Calculated properties

| Crystal | System | Theory | Remark | Result |
|---|---|---|---|---|
| clean tungsten (110) surface | reaction Ru(tmm)(CO)3 → Ru(tmm)(CO)2* + CO* (Ru(tmm)(CO)3 = tricarbonyl(trimethylenemethane)ruthenium) at a full inhibitor layer of butanethiol (bound by BuSH → C4H9S* + ½ H2; 6.1 per nm²), 1.48 nm² cell, gas at 10 Pa | transition-state theory on rev-vdW-DF2//r²SCAN+rVV10 | not checked against measurements; from a constrained structure, not a true saddle; the inhibitors move aside, over an unknown barrier; the top may be a constrained point on the way into the layer; with estimated vibrations | log10 of the forward rate constant from the adsorbed state (s⁻¹) at 250 °C -46.8 |
| amorphous HfO2 with 6.7 OH per nm² | reaction ZnEt2 → ZnEt* + Et* (ZnEt2 = diethylzinc), 1.19 nm² cell, gas at 10 Pa | transition-state theory on rev-vdW-DF2//r²SCAN+rVV10 | this method missed its lab check on sticking probabilities; one patch of a glass that a learned potential made; with estimated vibrations | log10 of the forward rate constant from the adsorbed state (s⁻¹) at 250 °C 6.0 |
| OH-terminated α-cristobalite SiO2(101) (single silanols, 4.9 OH/nm²) | reaction O-H* + Ru(PhEt)(Et-chd) → O-Ru(Et-chd)(PhEt·H)* (Ru(PhEt)(Et-chd) = (1-ethyl-1,4-cyclohexadiene)(ethylbenzene)ruthenium), 1.63 nm² cell, gas at 10 Pa | transition-state theory on ωB97M-V//r²SCAN+rVV10 | r2SCAN+rVV10 missed its lab check on sticking probabilities; a lower path may exist; with estimated vibrations | log10 of the forward rate constant from the adsorbed state (s⁻¹) at 250 °C -8.4 |
| clean copper (111) surface | reaction [C6H6N]* + Ru(EtCp)(dmpd) → dmpd* + [C6H6N]Ru(EtCp) (Ru(EtCp)(dmpd) = (2,4-dimethylpentadienyl)(ethylcyclopentadienyl)ruthenium) at a full inhibitor layer of aniline (bound by aniline → C6H6N* + ½ H2; 5.4 per nm²), 1.48 nm² cell, gas at 10 Pa | transition-state theory on rev-vdW-DF2//r²SCAN+rVV10 | not checked against measurements; a surface atom is drawn up, over an unknown barrier; from a constrained structure, not a true saddle; with estimated vibrations | log10 of the forward rate constant from the adsorbed state (s⁻¹) at 250 °C -22.0 |
| clean TiN(100) | reaction Mo(cht)(CO)3 → C10H7MoO3* + H* (by C-H scission, on the surface's metal atoms; Mo(cht)(CO)3 = tricarbonyl(cycloheptatriene)molybdenum) at a full inhibitor layer of acetylacetone (enol) (bound by Hacac → C5H7O2* + ½ H2; 3.4 per nm²), 1.78 nm² cell, gas at 10 Pa | transition-state theory on optB88-vdW//r²SCAN+rVV10 | not checked against measurements; from a constrained structure, not a true saddle; its electronic state is in doubt; with estimated vibrations | log10 of the forward rate constant from the adsorbed state (s⁻¹) at 250 °C -36.9 |
| amorphous MoO3 with 4.1 OH/nm² (model of the native oxide on Mo) | reaction O-H* + MoO2Cl2 → O-MoO2Cl* + HCl at a full inhibitor layer of ethanol (bound by EtOH + OH* → C2H5O* + H2O; 3.4 per nm²), 1.46 nm² cell, gas at 10 Pa | transition-state theory on ωB97M-V//r²SCAN+rVV10 | not checked against measurements; from a constrained structure, not a true saddle; one patch of a glass that a learned potential made; with estimated vibrations | log10 of the forward rate constant from the adsorbed state (s⁻¹) at 400 °C 4.8 |
| bare Ru(0001) | reaction Hf(MeCp)2Me2 → C14H19Hf* + H* (by C-H scission; Hf(MeCp)2Me2 = dimethylbis(methylcyclopentadienyl)hafnium) at a full inhibitor layer of butanethiol (bound by BuSH → C4H9S* + ½ H2; 5.7 per nm²), 1.57 nm² cell, gas at 10 Pa | transition-state theory on rev-vdW-DF2//r²SCAN+rVV10 | not checked against measurements; from a constrained structure, not a true saddle; with estimated vibrations | log10 of the forward rate constant from the adsorbed state (s⁻¹) at 250 °C -44.5 |
| amorphous Al2O3 surface bearing 7.2 OH groups per nm² | reaction MoF6 → MoF5* + F* at a full inhibitor layer of butylphosphonic acid (bound by BuPO3H2 + OH* → PC4H10O3* + H2O; 5.4 per nm²), less one molecule per cell,, 1.11 nm² cell, gas at 10 Pa | transition-state theory on r²SCAN+rVV10 | not checked against measurements; a higher saddle may lie on the way; an unconfirmed saddle; one patch of a glass that a learned potential made; the reference layer relaxed to a lower form; the slab has a lower form; with estimated vibrations | log10 of the forward rate constant from the adsorbed state (s⁻¹) at 400 °C 3.2 |
| amorphous Si3N4 surface with 4.3 NH2 nm⁻² and 4.3 NH nm⁻² | reaction N-H* + MoCp2H2 → N-MoH2(C5H5)* + CpH (MoCp2H2 = bis(cyclopentadienyl)dihydridomolybdenum) at a full inhibitor layer of acetic acid (bound by AcOH + NH2* → C2H3O2* + NH3; 4.3 per nm²), 1.16 nm² cell, gas at 10 Pa | transition-state theory on HSE06-D3(BJ)//r²SCAN+rVV10 | not checked against measurements; from a constrained structure, not a true saddle; its edge-sharing tetrahedra may be unusually reactive; one patch of a glass that a learned potential made; the slab has a lower form; with estimated vibrations | log10 of the forward rate constant from the adsorbed state (s⁻¹) at 250 °C -22.8 |
| Si0.5Ge0.5(100), with OH on each dimer's Si and H on its Ge, on alternate sides of the row | reaction O-[C3H9Si]* + Hf(NMe2)4 → O-Hf(NMe2)3* + [C3H9Si]NMe2 (Hf(NMe2)4 = tetrakis(dimethylamido)hafnium) at a full inhibitor layer of (dimethylamino)trimethylsilane (bound by SiMe3(NMe2) + H* → SiC3H9* + C2H7N; 3.3 per nm²), less one molecule per cell,, 1.22 nm² cell, gas at 10 Pa | transition-state theory on optB88-vdW//r²SCAN+rVV10 | not checked against measurements; from a constrained structure, not a true saddle; one random arrangement of the alloy; with estimated vibrations | log10 of the forward rate constant from the adsorbed state (s⁻¹) at 250 °C -15.1 |